First-principles data

ZrO2(-111) (monoclinic, hydroxylated, bridging OH at 4.5 nm⁻²), surface Zr atom (bonded to 6 O, and to S of the adsorbate; 1.6 Å below the adsorbate-free surface's top heavy atom) beside intact adsorbed HexSH, coverage 0.75 per nm² by PBEsol ΔSCF on r2SCAN+rVV10 geometries (remark: its lab check passed, but had no case like this; its calibration, in a metal, may not carry over; at best metastable, as a reacted form is lower; less sure for a transition metal in a compound) → Zr 3d5/2 binding energy (referenced to the vacuum level of the adsorbate-free surface, calibrated to one measured line) 185.51 eV